compound & symmetry & method & total energy with respect to the Pc structure [meV atom⁻¹] \\
\hline
HfZrO4 & Cmmm & GGA-PBEsol & 66.62 \\